Calculated properties

According to RPBE//rev-vdW-DF2, CH₃C* dissociation into CH₃* and C* on Mo(111) (remark: not checked against measurements) has a reaction energy with each species adsorbed separately of 0.06 eV.
According to optB88-vdW//rev-vdW-DF2, the reaction Ru(PhEt)* → Ru* + PhEt* on Ru(10-11) (PhEt: ethylbenzene) (remark: this method puts whole depositions too far uphill) has a reaction energy with each species adsorbed separately of -0.22 eV.